Computed values

compound; system; method; remark; nuclear quadrupole coupling constant C_Q of ¹⁷O [MHz]
a-InGaZnO₄ obtained at a quenching rate of 3 K ps⁻¹; "O atom (bonded to 2 In and 1 Zn; 3.34 Å from the defect) at interstitial H (charge -1; as a hydroxyl; nearest metals Zn at 2.3 Å, Zn at 2.5 Å, In at 2.6 Å, In at 2.6 Å and Ga at 3.0 Å)"; LAK on r²SCAN geometries; "such values missed their lab check; a learned potential made the glass; it may ionize in a larger cell; metals trap two of the electrons, and in HSE06 such forms are almost never as stable as charge +1"; 4.43